With transition-state theory on optB88-vdW//r²SCAN+rVV10, we obtain for the reaction N-[C6H12BO2]* + MoCl5 → N-MoCl4* + [C6H12BO2]Cl at a full inhibitor layer of pinacolborane (bound by HBpin + H* → BC6H12O2* + H2; 1.7 per nm²), less one molecule per cell, on non-crystalline Si3N4 with 4.3 surface NH2 and 4.3 surface NH per square nanometer (1.16 nm² slab cell, gas phase at 10 Pa) (remark: not checked against measurements; its edge-sharing tetrahedra may be unusually reactive; one patch of a glass that a learned potential made; the slab has a lower form; with estimated vibrations) a log k (base 10, k in s⁻¹) for the surface reaction from the adsorbed state at 400 °C of -11.3. With transition-state theory on HSE06-D3(BJ)//r²SCAN+rVV10, we obtain for the reaction MoCl5 → MoCl4* + Cl* (opening one of the surface's Si-O bonds) on amorphous SiO2 with 4.1 Si-CH3 groups/nm² (1.45 nm² slab cell, gas phase at 10 Pa) (remark: r2SCAN+rVV10 missed its lab check on sticking probabilities; may include the release of crowding strain; one patch of a glass that a learned potential made; the slab may have a lower form; with estimated vibrations) a log k (base 10, k in s⁻¹) for the surface reaction from the adsorbed state at 250 °C of -6.0.